Task: estimate the r2SCAN+rVV10 result for Sn2SiS4 [Cm].
Answer: m_e* along b 0.32 m₀, electron m* at 19° relative to the a axis 0.55 m₀ and effective mass of electrons at an angle of 19° to the normal of the ab plane 0.81 m₀

Task: estimate the r2SCAN+rVV10 result for C14H10FNO2 [P21].
Answer: m_e* along a 1.8 m₀ and m_e* along b 30 m₀

Task: estimate the r2SCAN+rVV10 result for Li2TlBiBr6 [R-3].
Answer: in-plane (ab) electron effective mass 0.84 m₀ and m_e* along c 0.69 m₀

Task: estimate the DFT-r2SCAN result for Ba3In2O4S2 [I4/mmm].
Answer: in-plane (ab) electron effective mass 0.26 m₀ and m_e* along c 0.27 m₀

Task: estimate the r2SCAN+U+rVV10 result for Rb3Ti2Br9 [Cmc2_1].
Answer: m_e* along a 2.0 m₀ and m_e* along c 4.8 m₀

Task: estimate the r2SCAN+rVV10 result for K8P2S [Immm].
Answer: m_e* along a 0.26 m₀, m_e* along c 0.26 m₀ and m_e* along b 0.28 m₀

Task: estimate the r2SCAN+rVV10 result for CaH2Cl6 [C2/c].
Answer: electron m* at 20° relative to the a axis 4.4 m₀

Q: What does r2SCAN+rVV10 give for LaSb3S6 [P2_1/m]?
A: The m_e* along b is 0.25 m₀, the effective mass of electrons at an angle of 5° to the normal of the ab plane is 0.67 m₀ and the electron m* at 5° relative to the a axis is 3.9 m₀.

Task: estimate the r2SCAN+rVV10 result for TlPmCdCl6 [P-31c].
Answer: in-plane (ab) electron effective mass 0.69 m₀ and m_e* along c 1.6 m₀

Task: estimate the DFT-r2SCAN result for SrYCuSe3 [Cmcm].
Answer: m_e* along a 0.36 m₀, m_e* along b 0.97 m₀ and m_e* along c 1.1 m₀

Q: What does DFT-r2SCAN give for Nd2Cu2O5 [Pbam]?
A: The m_e* along c is 1.1 m₀, the m_e* along a is 1.3 m₀ and the m_e* along b is 2.9 m₀.

Task: estimate the DFT-r2SCAN result for CsRbCu2F8 [I-4].
Answer: in-plane (ab) electron effective mass 1.3 m₀

Q: What does r2SCAN+rVV10 give for CsAlS3 [Cc]?
A: The effective mass of electrons at an angle of 8° to the normal of the ab plane is 2.0 m₀, the m_e* along b is 2.8 m₀ and the electron m* at 8° relative to the a axis is 3.8 m₀.

Q: What does DFT-r2SCAN give for NaHSO4·H2O [Cc]?
A: The electron effective mass at 2° from [10−1] is 0.53 m₀ and the m_e* perpendicular to that axis is 0.56 m₀.

Task: estimate the r2SCAN+rVV10 result for C12H12N4 [P21/c].
Answer: m_e* along b 2.3 m₀ and m_e* along c 2.4 m₀

Task: estimate the r2SCAN+rVV10 result for GaSeCl [Pmn2_1].
Answer: m_e* along a 0.22 m₀, m_e* along c 0.48 m₀ and m_e* along b 0.58 m₀

Task: estimate the r2SCAN+U result for AgCoIrF6 [P-31c].
Answer: in-plane (ab) electron effective mass 0.56 m₀ and m_e* along c 0.57 m₀

Task: estimate the r2SCAN+U result for Mn11Ta4O21 [P-3c1].
Answer: in-plane (ab) electron effective mass 0.82 m₀

Q: What does r2SCAN+rVV10 give for CsCuCdCl6 [P312]?
A: The in-plane (ab) electron effective mass is 16 m₀.

Task: estimate the DFT-r2SCAN result for Mg2InNbN4 [Pmn21].
Answer: m_e* along a 0.91 m₀, m_e* along c 1.3 m₀ and m_e* along b 2.2 m₀

Task: estimate the r2SCAN+rVV10 result for V2MoO8 [Cm].
Answer: m_e* along b 0.59 m₀, CB effective mass m_e* at 4° from the a* direction 4.6 m₀ and m_e* at 4° from c 16 m₀

Q: What does r2SCAN+U give for monoclinic sodium nickel oxide?
A: The m_e* along b is 0.83 m₀, the effective mass of electrons at an angle of 32° to the normal of the ab plane is 2.0 m₀ and the electron m* at 32° relative to the a axis is 14 m₀.

Task: estimate the DFT-r2SCAN result for Rb3ScTa2O8 [P-3m1].
Answer: in-plane (ab) electron effective mass 0.99 m₀ and m_e* along c 4.2 m₀

Task: estimate the r2SCAN+U result for CoAuO2 [R-3m].
Answer: in-plane (ab) electron effective mass 0.88 m₀ and m_e* along c 0.65 m₀

Task: estimate the r2SCAN+rVV10 result for ZnIn2F4 [P2_1/m].
Answer: m_e* along b 0.44 m₀, m_e* at 2° from c 0.50 m₀ and CB effective mass m_e* at 2° from the a* direction 1.1 m₀

Task: estimate the r2SCAN+rVV10 result for Na2Ga2TeSe3 [C2].
Answer: m_e* along b 0.23 m₀, electron effective mass at 2° from [10−1] 0.24 m₀ and effective mass of electrons at an angle of 22° to the normal of the ab plane 0.26 m₀

Task: estimate the r2SCAN+rVV10 result for C12H11N3O3 [P-1].
Answer: effective electron mass along a direction 19° from [010] 2.4 m₀, CB effective mass m_e* at 20° from the a* direction 10 m₀ and effective mass of electrons at an angle of 10° to the normal of the ab plane 11 m₀

Q: What does r2SCAN+rVV10 give for Ba2BePaS5 [P21]?
A: The m_e* along b is 0.56 m₀, the m_e* along a is 0.73 m₀ and the conduction-band effective mass normal to the (001) plane is 1.3 m₀.

Task: estimate the r2SCAN+U result for Na3CoO3 [P-1].
Answer: electron effective mass at 2° from [01−1] 2.3 m₀, m_e* along a 3.2 m₀ and electron effective mass at 6° from [011] 28 m₀

Q: What does r2SCAN+rVV10 give for Li2SeCl6 [R-3]?
A: The in-plane (ab) electron effective mass is 5.5 m₀ and the m_e* along c is 2.3 m₀.

Q: What does r2SCAN+rVV10 give for KAuBr2 [R-3m]?
A: The in-plane (ab) electron effective mass is 0.88 m₀ and the m_e* along c is 0.32 m₀.

Q: What does r2SCAN+U give for NaScVCl6 [P-31c]?
A: The in-plane (ab) electron effective mass is 8.4 m₀.